Computed values

formula; space group; system; theory; remark; specific surface energy [J m-2]
Nb4WSi3 (101) surface; I4/mcm, #140; 6.7 Å film; DFT (PBEsol); -; 2.58
Zr2NbBi (110) surface; P4/mmm, #123; 10.4 Å film; HSE03; doubtful: it includes the strain energy of another functional's geometry; 1.35
MgAg3ZnGa; P21/m; (100) surface, 22.2 Å film; PET-OMat-S (machine-learned potential); -; 0.77
LaRhPF (100) surface; P4/nmm, #129; 7.8 Å film; r2SCAN meta-GGA; -; 1.11
AgH3NBr (010) surface; P21/m, #11; 5.9 Å film; HISS; doubtful: it includes the strain energy of another functional's geometry; 0.07
Sc5GeS5 (100) surface; C2/m, #12; 11.0 Å film; PET-OMat-S (machine-learned potential); -; 1.39
Cs5AgBr4 (110) surface; I4/mmm, #139; 7.2 Å film; r2SCAN meta-GGA; -; 0.09
V-phase Sc2AlSi2 (100) surface; -; 9.8 Å film; DFT (PBEsol); -; 1.66
Sr4SbBr5; C2/m; (010) surface, 9.2 Å film; PET-OMat-S (machine-learned potential); -; 0.34
inverse Heusler Mn2CoGe (110) surface; F-43m, #216; 8.0 Å film; DFT (PBEsol); doubtful: the run may have ended in a false, metastable or unconverged electronic or spin state; 2.36
MgY3Ir3Zn2 (010) surface; Amm2, #38; 12.2 Å film; r2SCAN meta-GGA; -; 1.48
UPt (11-20) surface; R-3m, #166; 5.7 Å film; r2SCAN meta-GGA; doubtful; 1.09